Calculated properties

Ra2CaUO6 in C2/m was studied in r2SCAN meta-GGA, where its field gradient Vzz (U) equals -4.15 ×10²¹ V/m² and its field gradient's asymmetry (U) equals 0.83.
Within r2SCAN meta-GGA, NaCdZn₂F₇ in Imma, orthorhombic is found to have a field gradient Vzz (Na) of -0.78 ×10²¹ V/m², a field gradient's asymmetry (Na) of 0.23, a quadrupole coupling size (Na) of 1.97 MHz, a highest NQR line (Na) of 0.992 MHz, a field gradient Vzz (Cd) of -8.17 ×10²¹ V/m² and a field gradient's asymmetry (Cd) of 0.43.